Calculated properties

formula  case  functional  remark  result
bare Rh(111)  Br atom (bonded to Ti, and to Rh of the surface) of intact adsorbed TiBr4, coverage 1.01 per nm²  RPBE ΔSCF on r²SCAN+rVV10 geometries  its lab check passed, but had no case like this; partly dissociated, with a bond stretched by over 18%  core-level Br 3d5/2 binding energy (from the Fermi level, calibrated to one measured line) 68.87 eV
OH- and H-passivated Si(100)-2×1 (one of each per dimer, OH lining one side of the row and H the other)  Br atom (bonded to Ti; one of 4 alike) of intact adsorbed TiBr4, surface coverage 0.85 nm⁻²  HSE06 ΔSCF on r²SCAN+rVV10 geometries  its lab check passed, but had no case like this; the surface is metastable, as it has a lower form; less sure, as electrons probably drifted into a level that the hole pulls down  core-level Br 3d5/2 binding energy (from the vacuum level of the adsorbate-free surface, calibrated to one measured line) 73.88 eV